Simulation summary

Formula & System & Functional & mag. moment on the SiBr (atomic spheres, 74.77 fs) [μB] & mag. moment on the SiBr (atomic spheres, 89.33 fs) [μB] & mag. moment on the SiBr (atomic spheres, 102.41 fs) [μB] & mag. moment on the SiBr (atomic spheres, 115.61 fs) [μB] \\
\hline
initially bare Si(100), with buckled dimers (p(2×2)), then modified (added HBr: 0.8 per nm²) & recoil ejection of SiBr from the surface, kick along the outward normal to the group SiBr as a whole, which has 3 Si-Si bonds to the surface and whose Si lies 2.09 Å below the highest atom, 1.18 nm² cell at 0 K, one trajectory after a recoil of 17.86 eV & r²SCAN molecular dynamics & 0.02 & 0.10 & 0.11 & 0.11 \\